Computed values

- tetragonal LaTiSb2 (space group P4/nmm): r2SCAN+rVV10 max. atomic-sphere spin moment m_s 1.00 Bohr magnetons
- orthorhombic LaYMg (space group Cmcm): r2SCAN meta-GGA La 5d projected DOS at the Fermi level (states/eV per La atom) 1.00, La 4f projected DOS at the Fermi level (states/eV per La atom) 0.12, Y 4d projected DOS at the Fermi level (states/eV per Y atom) 1.12
- trigonal Cs3Tl(SO4)2 (space group P-3m1): r2SCAN meta-GGA m_h* (ab plane) 4.6 mₑ, hole effective mass along the c axis 12 mₑ
- hexagonal UCr6P4 (space group P-6m2): r2SCAN meta-GGA centre of gravity of the occupied P 3p states with respect to the Fermi energy -4.62 eV
- Ba6SbP2Cl3 (space group C2/m): r2SCAN+rVV10 Ba–P nearest-neighbor distance 3.18 Å, Ba–Cl nearest-neighbor distance 3.27 Å, Ba–Sb nearest-neighbor distance 3.34 Å
- LaWN3 (space group Ama2): r2SCAN shifted to the HSE06 gap long-wavelength index of refraction 2.58, ion-clamped dielectric constant 6.64, n(589 nm) 2.77, long-wavelength refractive-index anisotropy 0.107, birefringence at a wavelength of 589 nm 0.220, direct optical absorption onset E_onset at 1 μm⁻¹ 2.45 eV
- orthorhombic Au6ZnIn (space group Fmmm): r2SCAN meta-GGA imaginary part of the dielectric constant due to interband transitions at 3 eV 6.6, imaginary part of the dielectric constant due to interband transitions at 5 eV 4.6
- monoclinic Cs4RbAu2H (space group C2/m): r2SCAN meta-GGA Cs–H nearest-neighbor distance 3.14 Å, Cs–Au nearest-neighbor distance 3.60 Å, Rb–Au nearest-neighbor distance 3.75 Å
- monoclinic Sc6CoZn3 (space group P2_1/m): r2SCAN meta-GGA magnetization M 0.07 μ_B/atom
- monoclinic HgPdP2O7 (space group C2/c): r2SCAN meta-GGA per-atom electron population of the occupied Hg(5d) states 9.8, occupied Hg 5d band center relative to the valence band maximum -5.69 eV, per-atom electron population of the occupied Pd(4d) states 8.5, occupied Pd 4d band center relative to the valence band maximum -1.28 eV, per-atom electron population of the occupied P(3p) states 1.1, occupied P 3p band center relative to the valence band maximum -6.58 eV
- TiNbO4 (space group I41md): r2SCAN+U m_n* parallel to the (001) plane 1.4 mₑ, electron mass parallel to the c-axis 3.4 mₑ
- monoclinic K2ScPuTe4 (space group P2/m): r2SCAN+rVV10 hole effective mass m_h* at 2° from [100] 0.34 mₑ, hole effective mass along the b axis 1.4 mₑ, hole effective mass m_h* at 2° from the (001) normal 4.5 mₑ
- orthorhombic LaCm3O4Br4 (space group Amm2): r2SCAN+rVV10 average Bader volume per La atom 19.0 Å³, average Bader volume of Cm 18.1 Å³, average Bader volume per O atom 12.1 Å³, average Bader volume per Br atom 31.0 Å³
- rhombohedral Sc4RhInGa2 (space group R-3m): r2SCAN meta-GGA Sc 3d projected DOS at the Fermi level (states/eV per Sc atom) 0.48, Rh 4d projected DOS at the Fermi level (states/eV per Rh atom) 0.62, In 5s projected DOS at the Fermi level (states/eV per In atom) 0.027, In 5p projected DOS at the Fermi level (states/eV per In atom) 0.19, Ga 4s projected DOS at the Fermi level (states/eV per Ga atom) 0.045, Ga 4p projected DOS at the Fermi level (states/eV per Ga atom) 0.25
- monoclinic LaNiIn (space group C2/m): r2SCAN meta-GGA per-atom electron population of the occupied In(5s) states 1.1, centre of gravity of the occupied In 5s states with respect to the Fermi energy -5.98 eV, per-atom electron population of the occupied In(5p) states 2.2, centre of gravity of the occupied In 5p states with respect to the Fermi energy -2.22 eV
- rhombohedral Sc4CuZn2Ga (space group R-3m): r2SCAN meta-GGA maximum ρλ over the transport axes 13.8 ×10⁻¹⁶ Ω m²